crystal & symmetry & case & functional & remark & result \\
\hline
NbWS$_3$Se & Pm & - & r²SCAN+D3(BJ) & - & cell parameter a 5.706 Å; b-axis lattice constant 3.290 Å; c 6.443 Å \\
HfPd$_6$Zn$_5$(010) & Cmmm & 6.0-Å-thick slab & PET-OMat-S (machine-learned potential) & - & surface formation energy 1.12 J/m² \\
δ-Pd2Al3 & P-3m1 & - & HSE06 & - & electronic DOS in a window of about ±0.4 eV centered on the Fermi energy 0.205 states/eV per atom \\
Ba$_4$SSe$_3$ & Pmmm & $\mathrm{Br_{S}}$, substitution level 1/4 & r²SCAN+D3(BJ) & doubtful & total spin magnetic moment of the cell 0.000 Bohr magnetons; largest local magnetic moment (spin contribution) 0.000 Bohr magnetons \\
Ag$_3$Rb$_2$KO$_6$ & #10 & - & vdW-DF-C09 & - & heat of formation -0.85 eV atom⁻¹ \\
Zr$_2$Pd$_2$Cu$_2$GaAl & P$\bar{4}$m2 & neutral $\mathrm{Pd_{Ga}}$, 32-atom host supercell, chemical potentials taken from the elemental phases & PET-OMat-S (machine-learned potential) & - & formation energy 0.43 eV \\
Co$_2$Pt$_2$Cu(010) & Imm2 & 7.2-Å-thick slab & HISS & - & vacuum work function 4.84 eV \\
CdZn$_2$S$_2$Se & Cm & $\mathrm{In_{Cd}}$ (next to 4 S), substitution level 1/6 & HSE06 & - & computed largest gap near E$_F$ 1.807 eV; computed E$_{gap}$ (HOMO-LUMO) 0.000 eV \\
CaYPd$_4$Al$_2$(11$\bar{2}$0) & P$\bar{6}$m2 & 6.5-Å-thick slab & mBEEF & - & electronic DOS in a window of about ±0.2 eV centered on the Fermi energy 0.504 states/eV per atom \\
CrRh$_3$(100) & I4/mmm & 7.5-Å-thick slab & r²SCAN & - & electronic DOS in a window of about ±0.2 eV centered on the Fermi energy 1.283 states/eV per atom; electron spin polarization in an energy window around E$_F$ 31.44 %; largest local magnetic moment (spin contribution) 3.399 Bohr magnetons \\
In$_3$Sn & P4/mmm & neutral $\mathrm{Vac_{In}}$ (site 1 of 2), 32-atom cell, In-rich growth conditions & HSE06 & doubtful: it includes the strain energy of another functional's geometry & formation energy 0.36 eV \\
Mn$_3$Fe$_4$ & I4mm & - & GGA-PBEsol & doubtful & atomic volume 10.4 Å3/atom \\